Simulation summary

At the r2SCAN with the coupling to phonons level, ZrTi3N4 (R-3m) shows an electronic heat capacity coefficient γel (r2SCAN functional) of 13.16 mJ/(mol K²).

According to r2SCAN with the coupling to phonons, rhombohedral Ca3Ni7B2 (calcium nickel boride) (R-3m, No. 166) has an electronic heat capacity coefficient γel (r2SCAN functional) of 6.70 mJ/(mol K²).